Formula	Symmetry	Case	Theory	Theoretical band gap [eV]
Ag4Ta3NbO12	Im-3m	-	DD-r2SCANH+SOC	3.57
Sr2Cu	-	(110) film, about 8 Å thick, with Mg for the outermost Cu	EV93	0.00